crystal & symmetry & system & method & V/N [Å³ per atom] \\
\hline
LuZrNi$_2$H$_6$ (lutetium zirconium nickel hydride) & No. 38 & - & r2SCAN & 8.2 \\
Fe$_4$Br$_7$F$_3$ & No. 1 & - & r2SCAN+U+rVV10 & 23.8 \\
CrCl (chromium chloride) & No. 63 & - & r2SCAN+U & 22.0 \\
Rb2RhInH6 & Fm-3m & - & r2SCANh & 14.7 \\
Mn(PO$_4$)F & No. 2 & - & r2SCAN+U & 11.2 \\
AgBiOS & No. 129 & - & r2SCAN+D4 & 17.6 \\
KZnBi & P63/mmc & - & r2SCAN+rVV10 & 32.6 \\
BaSc$_2$OF$_6$ & No. 65 & - & r2SCAN & 14.2 \\
Sr4N2Se & Cmcm & - & r2SCAN & 24.1 \\
Cl$_2$·2H$_2$O & No. 14 & - & r2SCAN & 13.1 \\
Li$_5$NCl$_2$ & No. 166 & - & r2SCAN & 13.5 \\
Na$_2$FeRhO$_6$ (sodium iron rhodium oxide) & No. 146 & - & PBEsol & 11.6 \\
Y-Pt-Sn compound Y$_2$Pt$_3$Sn$_3$ & No. 193 & non-spin-polarized & r2SCAN & 22.7 \\
Re$_2$C (rhenium carbide) & No. 194 & - & r2SCAN & 11.5 \\
Na$_2$(OH)I & No. 15 & - & PBE & 25.3 \\
BaCuP$_7$ (barium copper phosphide) & No. 4 & - & r2SCAN & 25.3 \\
LiZnGaSe$_3$ (lithium zinc gallium selenide) & No. 8 & - & r2SCAN & 23.1 \\
D022-Mn3Ga & I4/mmm & - & r2SCAN & 13.3 \\
La$_2$CuPtO$_6$ (lanthanum copper platinum oxide) & No. 14 & - & r2SCAN & 12.6 \\
cobalt manganite (CoMn$_2$O$_4$) & No. 70 & - & r2SCAN+U & 10.9 \\
LuAu2Sn & Fm-3m & - & r2SCAN & 20.7 \\
NiV$_3$S$_6$ (nickel vanadium sulfide) & No. 2 & non-spin-polarized & r2SCAN & 15.6 \\
Na3Ba2V2Se8 & P2 & - & r2SCAN & 28.2 \\
CsMnFeAs$_2$ (cesium manganese iron arsenide) & No. 66 & - & r2SCAN & 25.6 \\
Ba$_2$CdO$_3$ (barium cadmium oxide) & No. 62 & - & r2SCAN & 18.1 \\
NaLiMg$_2$F$_6$ (sodium lithium magnesium fluoride) & No. 71 & - & r2SCAN & 10.6 \\
half-Heusler ScNiBi & - & - & r2SCAN & 19.9 \\
CoPO$_4$·H$_2$O & No. 15 & non-spin-polarized & r2SCAN+U & 8.5 \\
TlRuO$_3$ (thallium ruthenium oxide) & No. 148 & - & HSE06 & 19.4 \\
TlZn$_4$AsSe$_4$ & No. 44 & - & r2SCAN+rVV10 & 23.9 \\
Co2BS4 & Fd-3m & - & PBE & 13.5 \\
Ho$_2$(BF$_4$)$_3$F$_3$ & No. 161 & - & HSE06 & 13.2 \\